We ran PET-OMAD-S+D3(BJ) (machine-learned potential) on YSc2AlN4 (space group Cmmm) and found that its ΔH<sub>f</sub> is -1.87 eV per atom.

When AuCu3-type LaPd<sub>3</sub> (-3.6% biaxial strain in the (001) plane, other dimensions held) is calculated with DFT-r2SCAN, the lowest optical phonon frequency at Γ (imaginary shown as negative) is 106.0 cm-1.

We ran DFT-r2SCAN on B2 AuY (remark: without LO-TO splitting) and found that its top zone-centre optical mode is 99 cm-1.

When intermetallic CoIr<sub>2</sub>Al<sub>3</sub> (space group P-3m1) is calculated with DFT-PBEsol, the ΔH<sub>f</sub> is -0.84 eV per atom.